When substitutional Y on the Ta site in cubic perovskite KTaO3 (site fraction 1/7) is calculated with HSE06 (remark: doubtful: it includes the strain energy of another functional's geometry), the ΔE_sub is 4.9 eV.

We ran rVV10 on substitutional Pt on the Pd site in SrPdZnGe2 (#119) (site fraction 1/5) (remark: doubtful: it includes the strain energy of another functional's geometry) and found that its ΔE_sub is -0.1 eV.

When substitutional Au on the Ag site in Sr2YAg2 (#127) (site fraction 1/12) is calculated with optPBE-vdW (remark: doubtful: it includes the strain energy of another functional's geometry), the ΔE_sub is -1.1 eV.

We ran r2SCAN on substitutional B on the Ga site (site 4 of 4) in Ga4Al3N7 (#8) (site fraction 1/8) and found that its ΔE_sub is 0.4 eV.

We ran r2SCAN on Co substituting for Ag in phi-AgIn2 (I4/mcm) (1 in 8) and found that its ΔE_sub is 0.7 eV.

We ran PET-MAD-S 1.6 (machine-learned potential) on substitutional In on the Cd site in ordered Cd0.25Zn0.75Se0.75Te0.25 (#160) (site fraction 1/4) and found that its ΔE_sub is 0.5 eV.

We ran r2SCAN on substitutional Pb on the Ga site (site 1 of 2) in ordered In0.75Ga0.25As (#8) (site fraction 1/6) and found that its ΔE_sub is 1.0 eV.

We ran vdW-DF-C09 on Se substituting for Te in KMgTlSiTe4 (I222) (1 in 16) (remark: doubtful: it includes the strain energy of another functional's geometry) and found that its ΔE_sub is -0.6 eV.

We ran r2SCAN on C substituting for O (site 1 of 2) in KSrNb2O6 (Cmmm) (1 in 18) and found that its ΔE_sub is 6.2 eV.

When substitutional Sb on the Se site (next to 1 Ta and 2 W) in a sheet of TaWS2Se2 (site fraction 1/12) is calculated with LDA (remark: doubtful: it includes the strain energy of another functional's geometry), the ΔE_sub is 1.8 eV.

We ran HSE06 on Te substituting for Br in Ba2F2BrI (P4mm) (1 in 4) and found that its ΔE_sub is 3.0 eV.

When substitutional Ga on the Cd site in ordered Cd0.25Hg0.75S0.25Te0.75 (#25) (site fraction 1/4) is calculated with LDA (remark: doubtful: it includes the strain energy of another functional's geometry), the ΔE_sub is 0.5 eV.

We ran PET-OMat-S (machine-learned potential) on substitutional Nb on the In site in L12 Pt3In (#221) (site fraction 1/8) and found that its ΔE_sub is -1.8 eV.

When substitutional S on the P site in RbKAuP (#40) (site fraction 1/8) is calculated with LDA (remark: doubtful: it includes the strain energy of another functional's geometry), the ΔE_sub is -0.5 eV.

We ran HSE06 on substitutional N on the P site in Na2PSe3 (#64) (site fraction 1/4) (remark: doubtful: it includes the strain energy of another functional's geometry) and found that its ΔE_sub is 3.5 eV.

When La substituting for Y (site 3 of 3) in Y5ScN6 (C2/m) (1 in 15) is calculated with rVV10 (remark: doubtful: it includes the strain energy of another functional's geometry), the ΔE_sub is 1.5 eV.

When Mo substituting for Cr in CrNi7 (P4/mmm) (1 in 4) is calculated with PBEsol (remark: doubtful), the ΔE_sub is -0.3 eV.

We ran AM05 on substitutional Pb on the Sn site in Y4SnBi2 (#122) (site fraction 1/4) (remark: doubtful: it includes the strain energy of another functional's geometry) and found that its ΔE_sub is 0.5 eV.

We ran HSE06 on substitutional In on the Pd site (next to 4 Al and 8 Pd) in TaPd6Al (#123) (site fraction 1/24) (remark: doubtful: it includes the strain energy of another functional's geometry) and found that its ΔE_sub is 1.1 eV.

When substitutional Be on the B site in In2AlBSb4 (#25) (site fraction 1/4) is calculated with HSE06 (remark: doubtful), the ΔE_sub is -1.4 eV.

We ran PBEsol on substitutional Ti on the Nb site in HfTaNb (#156) (site fraction 1/9) and found that its ΔE_sub is 0.1 eV.

We ran HSE06 on substitutional vanadium on the Cd site (site 3 of 4) in Cd4Hg3Te7 (#5) (site fraction 1/8) (remark: doubtful: it includes the strain energy of another functional's geometry) and found that its ΔE_sub is 0.1 eV.

We ran HSE06 on substitutional Ga on the Au site in Sr2CoAuN (#123) (site fraction 1/6) (remark: doubtful: it includes the strain energy of another functional's geometry) and found that its ΔE_sub is 1.1 eV.

When substitutional Ag on the Hg site (next to 4 Te) in ordered HgSe0.5Te0.5 (#160) (site fraction 1/16) is calculated with HSE06 (remark: doubtful: it includes the strain energy of another functional's geometry), the ΔE_sub is 0.6 eV.

We ran SevenNet-0+D3(BJ) (machine-learned potential) on substitutional Se on the O site (site 1 of 3) in keatite (SiO2) (#96) (site fraction 1/24) and found that its ΔE_sub is 4.7 eV.

We ran MS-B86bl on substitutional Cl on the Te site (site 2 of 4) in Hg2ZnSTe2 (#8) (site fraction 1/12) (remark: doubtful: it includes the strain energy of another functional's geometry) and found that its ΔE_sub is -0.5 eV.

We ran LDA on substitutional Re on the Zn site in ordered chalcopyrite ZnSnP2 (site fraction 1/8) (remark: doubtful: it includes the strain energy of another functional's geometry) and found that its ΔE_sub is 2.0 eV.

When substitutional Ge on the Zn site in ZnTa2O6 (#136) (site fraction 1/4) is calculated with vdW-DF-C09 (remark: doubtful: it includes the strain energy of another functional's geometry), the ΔE_sub is 1.6 eV.

When substitutional Be on the Li site in ferroelectric LiTaO3 (site fraction 1/8) is calculated with r2SCAN, the ΔE_sub is 1.7 eV.

We ran r2SCAN+rVV10 on substitutional Cl on the O site (site 1 of 4) in BaNb7O9 (#123) (site fraction 1/18) and found that its ΔE_sub is 3.3 eV.

We ran PBEsol on substitutional Co on the Cr site (site 1 of 2) in Cr3C2 (#63) (site fraction 1/18) and found that its ΔE_sub is 0.7 eV.

When substitutional Na on the Zr site (8-fold site) in Zr5CuSb3 (#193) (site fraction 1/20) is calculated with PBEsol, the ΔE_sub is 1.7 eV.